Simulation summary

Crystal & System & Functional & Zero-point vibrational energy [eV] & Smallest harmonic wavenumber [cm-1] & Highest harmonic frequency [cm-1] \\
\hline
gaseous WI6⁻ & doublet, anion of: tungsten hexaiodide & ωB97X-D3(BJ) & 0.099 & 14 & 194 \\